VTeS (space group C2/m, #12) by r2SCAN+rVV10 => field gradient Vzz (V) 3.25 ×10²¹ V/m², field gradient's asymmetry (V) 0.81, quadrupole coupling size (V) 4.09 MHz, highest NQR line (V) 0.815 MHz, field gradient Vzz (Te) 36.7 ×10²¹ V/m², field gradient's asymmetry (Te) 0.15
intermetallic CoRh₂Zn (space group P4/mmm, #123) by r2SCAN => permittivity at 633 nm (ε1) -7.9, permittivity at 633 nm (ε2) 27